1. oxygen vacancy near the a-SiO2/a-InGaZnO4 interface, 1.2 Å deep in a-InGaZnO4, measured from interface 2: TASK (remark: one site in one model; a metastable level in HSE06; includes a wider rearrangement of the stack; a lower structure may be missing; the same calculation in HSE06 missed its lab check) transition level above valence band of amorphous InGaZnO4 (+2/+1) 1.02 eV